Simulation summary

We ran DFT (r2SCAN) on an In atom (bonded to 6 O; to 5 O without the defect; 2.77 Å from the defect) at interstitial H (charge +1; as a hydroxyl; nearest metals Ga at 2.5 Å, In at 2.7 Å, In at 2.8 Å, Ga at 3.1 Å and In at 3.1 Å) in amorphous InGaZnO4 (a-InGaZnO4) (remark: not checked against measurements; a learned potential made the glass; without the cell's charged background, about 0.2 eV higher per unit of positive charge; with the core hole its sign may differ) and found that its initial-state In 1s binding-energy shift (relative to its element's mean in the defect-free film) is 0.22 eV and its initial-state In 1s binding-energy shift (relative to the same atom without the defect) is 0.31 eV. We ran DFT (r2SCAN) on an In atom (with a share of the trapped electrons; neighbours O at 2.15, 2.27, 2.29 and 2.35 Å; nearest metal Zn at 2.70 Å; 1.93 Å from the defect) at an O vacancy (charge 0; the missing O was bonded to 3 In and 1 Zn; nearest metals Zn at 1.6 Å, In at 1.9 Å, In at 2.5 Å, In at 2.9 Å and In at 3.1 Å) in amorphous In-Ga-Zn oxide (In:Ga:Zn = 3:1:2) (remark: not checked against measurements; a learned potential made the glass; it may ionize in a larger cell; with the core hole its sign may differ) and found that its initial-state In 1s binding-energy shift (relative to its element's mean in the defect-free film) is 0.33 eV and its initial-state In 1s binding-energy shift (relative to the same atom without the defect) is -0.21 eV. We ran DFT (r2SCAN) on an In atom (bonded to 5 O; to 6 O without the defect; 2.52 Å from the defect) at an O vacancy (charge +2; the missing O was bonded to 2 In, 1 Ga and 1 Zn; nearest metals Zn at 2.1 Å, In at 2.5 Å, In at 2.5 Å, Ga at 2.7 Å and In at 3.5 Å) in a-In–Ga–Zn–O with cation ratio In:Ga:Zn = 3:1:1 (remark: not checked against measurements; a learned potential made the glass; includes a lasting rearrangement of the glass; without the cell's charged background, about 0.2 eV higher per unit of positive charge; with the core hole its sign may differ) and found that its initial-state In 1s binding-energy shift (relative to its element's mean in the defect-free film) is -0.05 eV and its initial-state In 1s binding-energy shift (relative to the same atom without the defect) is 0.28 eV. We ran DFT (r2SCAN) on an In atom (bonded to 5 O; to 6 O without the defect; 2.07 Å from the defect) at an O vacancy (charge 0; the missing O was bonded to 4 In; nearest metals In at 1.6 Å, In at 2.1 Å, In at 2.1 Å and In at 2.7 Å) in amorphous In2O3 (a-In2O3) (remark: not checked against measurements; a learned potential made the glass; it may ionize in a larger cell; with the core hole its sign may differ) and found that its initial-state In 1s binding-energy shift (relative to its element's mean in the defect-free film) is 0.42 eV and its initial-state In 1s binding-energy shift (relative to the same atom without the defect) is 0.27 eV. We ran DFT (r2SCAN) on an In atom (bonded to 5 O and 1 H; to 5 O without the defect; 1.79 Å from the defect) at an O vacancy holding two H (charge 0; as two H on metals; the missing O was bonded to 2 In, 1 Ga and 1 Zn; nearest metals In at 1.6 Å, Ga at 1.8 Å, Zn at 2.7 Å, In at 3.3 Å and Ga at 3.8 Å) in amorphous In-Ga-Zn oxide (In:Ga:Zn = 1:3:2) (remark: not checked against measurements; a learned potential made the glass; the structure isn't a minimum in HSE06; includes a lasting rearrangement of the glass; with the core hole its sign may differ) and found that its initial-state In 1s binding-energy shift (relative to its element's mean in the defect-free film) is 0.27 eV and its initial-state In 1s binding-energy shift (relative to the same atom without the defect) is 0.08 eV. We ran DFT (r2SCAN) on an In atom (with a share of the trapped electrons; neighbours O at 2.19, 2.28, 2.39 and 2.47 Å; nearest metal In at 2.80 Å; 2.52 Å from the defect) at interstitial H (charge -1; as a hydroxyl; nearest metals Zn at 2.2 Å, In at 2.5 Å, In at 2.6 Å, Ga at 2.7 Å and Zn at 2.7 Å) in a-In–Ga–Zn–O with cation ratio In:Ga:Zn = 2:2:1 (remark: not checked against measurements; a learned potential made the glass; metals trap two of the electrons, and in HSE06 such forms are almost never as stable as charge +1; includes a lasting rearrangement of the glass; without the cell's charged background, about 0.2 eV higher per unit of positive charge; with the core hole its sign may differ) and found that its initial-state In 1s binding-energy shift (relative to its element's mean in the defect-free film) is 0.64 eV and its initial-state In 1s binding-energy shift (relative to the same atom without the defect) is 0.43 eV. When an In atom (bonded to 6 O; 3.61 Å from the defect) at an O vacancy holding two H (charge 0; as two H on metals; the missing O was bonded to 4 In; nearest metals In at 2.3 Å, In at 2.6 Å, In at 2.6 Å, In at 2.8 Å and Zn at 3.0 Å) in amorphous In-Zn oxide (In:Zn = 1:2) is calculated with DFT (r2SCAN) (remark: not checked against measurements; a learned potential made the glass; with the core hole its sign may differ), the initial-state In 1s binding-energy shift (relative to its element's mean in the defect-free film) is -0.39 eV and the initial-state In 1s binding-energy shift (relative to the same atom without the defect) is -0.27 eV. When an In atom (bonded to 4 O; to 5 O without the defect; 2.26 Å from the defect) at an O vacancy (charge 0; the missing O was bonded to 3 In; nearest metals In at 1.8 Å, In at 2.2 Å, In at 2.3 Å, In at 2.8 Å and Ga at 3.8 Å) in amorphous In-Ga mixed oxide with a molar In-to-Ga ratio of 3:1 is calculated with DFT (r2SCAN) (remark: not checked against measurements; a learned potential made the glass; with the core hole its sign may differ), the initial-state In 1s binding-energy shift (relative to its element's mean in the defect-free film) is 0.31 eV and the initial-state In 1s binding-energy shift (relative to the same atom without the defect) is 0.34 eV. When an In atom (bonded to 6 O; 2.52 Å from the defect) at an O vacancy (charge +2; the missing O was bonded to 4 In; nearest metals In at 2.0 Å, In at 2.2 Å, In at 2.5 Å, Ga at 3.2 Å and In at 3.5 Å) in amorphous In-Ga mixed oxide with a molar In-to-Ga ratio of 1:2 is calculated with DFT (r2SCAN) (remark: not checked against measurements; a learned potential made the glass; includes a lasting rearrangement of the glass; without the cell's charged background, about 0.2 eV higher per unit of positive charge; with the core hole its sign may differ), the initial-state In 1s binding-energy shift (relative to its element's mean in the defect-free film) is 0.83 eV and the initial-state In 1s binding-energy shift (relative to the same atom without the defect) is 0.47 eV. We ran DFT (r2SCAN) on an In atom (with a share of the trapped electrons; neighbours O at 2.04, 2.10 and 2.25 Å; nearest metal Zn at 2.83 Å; 1.65 Å from the defect) at an O vacancy (charge 0; the missing O was bonded to 2 In and 2 Zn; nearest metals In at 1.6 Å, Zn at 1.8 Å, Zn at 2.1 Å, In at 2.3 Å and Ga at 3.7 Å) in a-In–Ga–Zn–O with cation ratio In:Ga:Zn = 5:1:6 (remark: not checked against measurements; a learned potential made the glass; with the core hole its sign may differ) and found that its initial-state In 1s binding-energy shift (relative to its element's mean in the defect-free film) is 0.27 eV and its initial-state In 1s binding-energy shift (relative to the same atom without the defect) is 0.19 eV. We ran DFT (r2SCAN) on an In atom (with a share of the trapped electrons; neighbours O at 2.13, 2.22, 2.26 and 2.29 Å; nearest metal In at 2.87 Å; 1.71 Å from the defect) at an O vacancy (charge 0; the missing O was bonded to 3 In; nearest metals In at 1.7 Å, In at 1.9 Å, In at 2.3 Å, In at 3.1 Å and Ga at 3.3 Å) in a-In–Ga–Zn–O with cation ratio In:Ga:Zn = 2:1:1 (remark: not checked against measurements; a learned potential made the glass; with the core hole its sign may differ) and found that its initial-state In 1s binding-energy shift (relative to its element's mean in the defect-free film) is 0.28 eV and its initial-state In 1s binding-energy shift (relative to the same atom without the defect) is 0.24 eV. When an In atom (bonded to 5 O; to 6 O without the defect; 3.68 Å from the defect) at interstitial H (charge -1; as H on metal; nearest metals Ga at 1.7 Å, In at 2.0 Å, Ga at 3.3 Å, In at 3.3 Å and In at 3.4 Å) in amorphous In-Ga mixed oxide with a molar In-to-Ga ratio of 1:1 is calculated with DFT (r2SCAN) (remark: not checked against measurements; a learned potential made the glass; usually not the lowest form at this charge; without the cell's charged background, about 0.2 eV higher per unit of positive charge; with the core hole its sign may differ), the initial-state In 1s binding-energy shift (relative to its element's mean in the defect-free film) is -0.70 eV and the initial-state In 1s binding-energy shift (relative to the same atom without the defect) is -0.19 eV. We ran DFT (r2SCAN) on an In atom (neighbours O at 2.09, 2.12, 2.17, 2.19, 2.35 and 2.46 Å; nearest metal Zn at 2.97 Å; 3.96 Å from the defect) at interstitial H (charge +1; as a hydroxyl; nearest metals Zn at 2.4 Å, Ga at 2.5 Å, Zn at 2.7 Å, Zn at 2.7 Å and Zn at 2.7 Å) in a-In–Ga–Zn–O with cation ratio In:Ga:Zn = 1:1:4 (remark: not checked against measurements; a learned potential made the glass; includes a lasting rearrangement of the glass; without the cell's charged background, about 0.2 eV higher per unit of positive charge; with the core hole its sign may differ) and found that its initial-state In 1s binding-energy shift (relative to its element's mean in the defect-free film) is 0.17 eV and its initial-state In 1s binding-energy shift (relative to the same atom without the defect) is 0.33 eV. When an In atom (with a share of the trapped electrons; neighbours O at 2.20, 2.21, 2.23, 2.26 and 2.39 Å; nearest metal Zn at 2.88 Å; 1.75 Å from the defect) at an O vacancy (charge 0; the missing O was bonded to 2 In and 2 Zn; nearest metals In at 1.7 Å, Zn at 2.3 Å, In at 2.5 Å, Zn at 2.6 Å and Zn at 3.1 Å) in amorphous In-Zn oxide (In:Zn = 1:3) is calculated with DFT (r2SCAN) (remark: not checked against measurements; a learned potential made the glass; it may ionize in a larger cell; includes a lasting rearrangement of the glass; with the core hole its sign may differ), the initial-state In 1s binding-energy shift (relative to its element's mean in the defect-free film) is 0.18 eV and the initial-state In 1s binding-energy shift (relative to the same atom without the defect) is 0.23 eV. When an In atom (bonded to 6 O; 3.97 Å from the defect) at an O vacancy holding two H (charge 0; as two H on metals; the missing O was bonded to 3 In and 1 Ga; nearest metals In at 2.2 Å, In at 2.2 Å, In at 2.2 Å, Ga at 2.3 Å and In at 3.1 Å) in a-In–Ga–Zn–O with cation ratio In:Ga:Zn = 4:1:1 is calculated with DFT (r2SCAN) (remark: not checked against measurements; a learned potential made the glass; with the core hole its sign may differ), the initial-state In 1s binding-energy shift (relative to its element's mean in the defect-free film) is 0.14 eV and the initial-state In 1s binding-energy shift (relative to the same atom without the defect) is 0.05 eV. When an In atom (bonded to 6 O; 3.85 Å from the defect) at an O vacancy (charge +2; the missing O was bonded to 3 In and 1 Ga; nearest metals In at 2.0 Å, In at 2.4 Å, In at 2.7 Å, Ga at 2.9 Å and In at 3.2 Å) in a-In–Ga–Zn–O with cation ratio In:Ga:Zn = 4:2:3 is calculated with DFT (r2SCAN) (remark: not checked against measurements; a learned potential made the glass; without the cell's charged background, about 0.2 eV higher per unit of positive charge; with the core hole its sign may differ), the initial-state In 1s binding-energy shift (relative to its element's mean in the defect-free film) is -0.36 eV and the initial-state In 1s binding-energy shift (relative to the same atom without the defect) is 0.11 eV. We ran DFT (r2SCAN) on an In atom (bonded to 5 O; to 6 O without the defect; 2.62 Å from the defect) at an O vacancy holding two H (charge 0; as two H on metals; the missing O was bonded to 4 In and 1 Zn; nearest metals Zn at 1.7 Å, In at 2.4 Å, In at 2.6 Å, In at 2.7 Å and In at 2.7 Å) in amorphous In-Zn mixed oxide with a molar In-to-Zn ratio of 5:1 (remark: not checked against measurements; a learned potential made the glass; with the core hole its sign may differ) and found that its initial-state In 1s binding-energy shift (relative to its element's mean in the defect-free film) is 0.16 eV and its initial-state In 1s binding-energy shift (relative to the same atom without the defect) is 0.33 eV. We ran DFT (r2SCAN) on an In atom (bonded to 6 O; to 5 O without the defect; 2.89 Å from the defect) at interstitial H (charge +1; as a hydroxyl; nearest metals In at 2.6 Å, Zn at 2.6 Å, In at 2.7 Å, In at 2.9 Å and In at 3.0 Å) in amorphous In-Zn mixed oxide with a molar In-to-Zn ratio of 1:1 (remark: not checked against measurements; a learned potential made the glass; includes a lasting rearrangement of the glass; without the cell's charged background, about 0.2 eV higher per unit of positive charge; with the core hole its sign may differ) and found that its initial-state In 1s binding-energy shift (relative to its element's mean in the defect-free film) is 0.37 eV and its initial-state In 1s binding-energy shift (relative to the same atom without the defect) is 0.13 eV. We ran DFT (r2SCAN) on an In atom (bonded to 5 O; to 6 O without the defect; 2.47 Å from the defect) at an O vacancy holding one H (charge -1; as H on metal; the missing O was bonded to 3 In and 1 Ga; nearest metals Ga at 1.6 Å, In at 2.2 Å, In at 2.4 Å, In at 2.5 Å and Ga at 3.4 Å) in a-In–Ga–Zn–O with cation ratio In:Ga:Zn = 2:1:2 (remark: not checked against measurements; a learned potential made the glass; it may ionize in a larger cell; metals trap two of the electrons, and in HSE06 such forms are almost never as stable as charge +1; includes a lasting rearrangement of the glass; without the cell's charged background, about 0.2 eV higher per unit of positive charge; with the core hole its sign may differ) and found that its initial-state In 1s binding-energy shift (relative to its element's mean in the defect-free film) is 0.02 eV and its initial-state In 1s binding-energy shift (relative to the same atom without the defect) is 0.09 eV.